Crystal  Theory  Remark  Adsorption energy at the step's foot, from the free atom (negative if bound) [eV]
one adsorbed Cu atom at a B-type step (triangular microfacet) of Cu(111) with an alternating Cu–Ag step edge  RPBE  the same calculation in r2SCAN+rVV10 missed its lab check on metal adatoms; the adatom is metastable, as it's lower once it enters or rearranges the surface; the added element's arrangement is assumed  -2.761